MoSi₂O₆ in C2/c was studied in r2SCAN+U shifted to the HSE06 gap, where its refractive index at long wavelengths equals 1.85, its electronic permittivity equals 3.43, its refractive index at 589 nm equals 1.97, its birefringence at long wavelengths equals 0.048, its birefringence at 589 nm equals 0.106 and its onset of direct absorption at 1 per μm equals 1.99 eV. Within r2SCAN shifted to the HSE06 gap, KNaMg2P2 in P4mm is found to have a refractive index at 589 nm (across c) of 2.81 and a refractive index at 589 nm (along c) of 2.72.